DFT results

At the DFT (r2SCAN) level, Ir1 Sb1 V6 (Pm-3) shows a states at the Fermi level per eV per atom of its element (V 3d) of 1.11, a states at the Fermi level per eV per atom of its element (Ir 5d) of 0.38, a states at the Fermi level per eV per atom of its element (Sb 5s) of 0.035 and a states at the Fermi level per eV per atom of its element (Sb 5p) of 0.20.

At the r²SCAN+rVV10 level, Bi8 Cu3 Y4 (P-4m2) shows a states at the Fermi level per eV per atom of its element (Y 4d) of 0.30, a states at the Fermi level per eV per atom of its element (Cu 3d) of 0.075, a states at the Fermi level per eV per atom of its element (Bi 6s) of 0.024 and a states at the Fermi level per eV per atom of its element (Bi 6p) of 0.34.

At the DFT (r2SCAN) level, In1 Sb1 Ti4 (C2/m) shows a states at the Fermi level per eV per atom of its element (Ti 3d) of 1.07, a states at the Fermi level per eV per atom of its element (In 5s) of 0.035, a states at the Fermi level per eV per atom of its element (In 5p) of 0.17, a states at the Fermi level per eV per atom of its element (Sb 5s) of 0.028 and a states at the Fermi level per eV per atom of its element (Sb 5p) of 0.080.

According to DFT (r2SCAN), BaMg5Si3 (Cmcm) has a states at the Fermi level per eV per atom of its element (Ba 5d) of 0.027 and a states at the Fermi level per eV per atom of its element (Si 3p) of 0.041.

At the DFT (r2SCAN) level, La3 Ni1 (Cmcm) shows a states at the Fermi level per eV per atom of its element (La 5d) of 1.23, a states at the Fermi level per eV per atom of its element (La 4f) of 0.13 and a states at the Fermi level per eV per atom of its element (Ni 3d) of 0.39.

According to DFT (r2SCAN), Sr2PtGa4Sn2 (I4/mmm) has a states at the Fermi level per eV per atom of its element (Sr 4d) of 0.37, a states at the Fermi level per eV per atom of its element (Pt 5d) of 0.22, a states at the Fermi level per eV per atom of its element (Ga 4s) of 0.072, a states at the Fermi level per eV per atom of its element (Ga 4p) of 0.18, a states at the Fermi level per eV per atom of its element (Sn 5s) of 0.045 and a states at the Fermi level per eV per atom of its element (Sn 5p) of 0.21.

At the r²SCAN+rVV10 level, Ba4 Bi1 P2 (I-42d) shows a states at the Fermi level per eV per atom of its element (Ba 5d) of 0.31, a states at the Fermi level per eV per atom of its element (Bi 6s) of 0.008, a states at the Fermi level per eV per atom of its element (Bi 6p) of 2.25 and a states at the Fermi level per eV per atom of its element (P 3p) of 1.41.

At the DFT (r2SCAN) level, Ce3 N6 W2 (I4/mmm) shows a states at the Fermi level per eV per atom of its element (Ce 5d) of 0.23, a states at the Fermi level per eV per atom of its element (Ce 4f) of 0.85, a states at the Fermi level per eV per atom of its element (W 5d) of 0.50 and a states at the Fermi level per eV per atom of its element (N 2p) of 0.089.

At the DFT (r2SCAN) level, Ba3Pt3Zn2 (Cmcm) shows a states at the Fermi level per eV per atom of its element (Ba 5d) of 0.53, a states at the Fermi level per eV per atom of its element (Pt 5d) of 0.18 and a states at the Fermi level per eV per atom of its element (Zn 3d) of 0.008.

At the DFT (r2SCAN) level, Ag1 Ga3 Sr2 (Fmmm) shows a states at the Fermi level per eV per atom of its element (Sr 4d) of 0.38, a states at the Fermi level per eV per atom of its element (Ag 4d) of 0.042, a states at the Fermi level per eV per atom of its element (Ga 4s) of 0.024 and a states at the Fermi level per eV per atom of its element (Ga 4p) of 0.53.

According to DFT (r2SCAN), Ga2 Si2 Y3 (C2/m) has a states at the Fermi level per eV per atom of its element (Y 4d) of 0.76, a states at the Fermi level per eV per atom of its element (Ga 4s) of 0.027, a states at the Fermi level per eV per atom of its element (Ga 4p) of 0.16 and a states at the Fermi level per eV per atom of its element (Si 3p) of 0.21.

At the DFT (r2SCAN) level, Cu5 Pd4 Sb1 (P-1) shows a states at the Fermi level per eV per atom of its element (Pd 4d) of 0.21, a states at the Fermi level per eV per atom of its element (Cu 3d) of 0.11, a states at the Fermi level per eV per atom of its element (Sb 5s) of 0.078 and a states at the Fermi level per eV per atom of its element (Sb 5p) of 0.43.

At the DFT (r2SCAN) level, Hf5 Mn4 Ni1 (P4/mmm) shows a states at the Fermi level per eV per atom of its element (Hf 5d) of 0.49, a states at the Fermi level per eV per atom of its element (Mn 3d) of 0.63 and a states at the Fermi level per eV per atom of its element (Ni 3d) of 0.23.

According to DFT (r2SCAN), Cu1 Hf1 In1 Rh1 (F-43m) has a states at the Fermi level per eV per atom of its element (Hf 5d) of 0.96, a states at the Fermi level per eV per atom of its element (Rh 4d) of 0.45, a states at the Fermi level per eV per atom of its element (Cu 3d) of 0.20, a states at the Fermi level per eV per atom of its element (In 5s) of 0.026 and a states at the Fermi level per eV per atom of its element (In 5p) of 0.39.

According to DFT (r2SCAN), Ag5 La4 Ru2 (P2/m) has a states at the Fermi level per eV per atom of its element (La 5d) of 0.65, a states at the Fermi level per eV per atom of its element (La 4f) of 0.064, a states at the Fermi level per eV per atom of its element (Ru 4d) of 0.57 and a states at the Fermi level per eV per atom of its element (Ag 4d) of 0.041.

At the DFT (r2SCAN) level, Ti5Sn3 (P63/mcm) shows a states at the Fermi level per eV per atom of its element (Ti 3d) of 0.99, a states at the Fermi level per eV per atom of its element (Sn 5s) of 0.003 and a states at the Fermi level per eV per atom of its element (Sn 5p) of 0.062.

According to DFT (r2SCAN), CoRuSe4 (P21/c) has a states at the Fermi level per eV per atom of its element (Co 3d) of 0.49, a states at the Fermi level per eV per atom of its element (Ru 4d) of 0.29 and a states at the Fermi level per eV per atom of its element (Se 4p) of 0.16.

At the DFT (r2SCAN) level, Co2 Cu1 Ir1 Zr8 (C222) shows a states at the Fermi level per eV per atom of its element (Zr 4d) of 1.07, a states at the Fermi level per eV per atom of its element (Co 3d) of 0.68, a states at the Fermi level per eV per atom of its element (Ir 5d) of 0.35 and a states at the Fermi level per eV per atom of its element (Cu 3d) of 0.12.

At the DFT (r2SCAN) level, Ni4 Pt1 V1 (F-43m) shows a states at the Fermi level per eV per atom of its element (V 3d) of 0.79, a states at the Fermi level per eV per atom of its element (Ni 3d) of 0.54 and a states at the Fermi level per eV per atom of its element (Pt 5d) of 0.24.

At the DFT (r2SCAN) level, Ag2 Cu2 La3 (C2/m) shows a states at the Fermi level per eV per atom of its element (La 5d) of 1.02, a states at the Fermi level per eV per atom of its element (La 4f) of 0.099, a states at the Fermi level per eV per atom of its element (Cu 3d) of 0.053 and a states at the Fermi level per eV per atom of its element (Ag 4d) of 0.037.

According to DFT (r2SCAN), Ir3 La2 Mg1 Si4 (P-4m2) has a states at the Fermi level per eV per atom of its element (La 5d) of 0.61, a states at the Fermi level per eV per atom of its element (La 4f) of 0.085, a states at the Fermi level per eV per atom of its element (Ir 5d) of 0.61 and a states at the Fermi level per eV per atom of its element (Si 3p) of 0.42.

According to r²SCAN+rVV10, Ir1 Te5 Y6 (C2/m) has a states at the Fermi level per eV per atom of its element (Y 4d) of 0.67, a states at the Fermi level per eV per atom of its element (Ir 5d) of 0.060, a states at the Fermi level per eV per atom of its element (Te 5s) of 0.004 and a states at the Fermi level per eV per atom of its element (Te 5p) of 0.075.

At the DFT (r2SCAN) level, In1 Ni1 Rh1 Ti1 (F-43m) shows a states at the Fermi level per eV per atom of its element (Ti 3d) of 0.40, a states at the Fermi level per eV per atom of its element (Ni 3d) of 0.37, a states at the Fermi level per eV per atom of its element (Rh 4d) of 0.36, a states at the Fermi level per eV per atom of its element (In 5s) of 0.009 and a states at the Fermi level per eV per atom of its element (In 5p) of 0.14.

According to DFT (r2SCAN), TiVSb (Pmmn) has a states at the Fermi level per eV per atom of its element (Ti 3d) of 0.78, a states at the Fermi level per eV per atom of its element (V 3d) of 0.30, a states at the Fermi level per eV per atom of its element (Sb 5s) of 0.007 and a states at the Fermi level per eV per atom of its element (Sb 5p) of 0.080.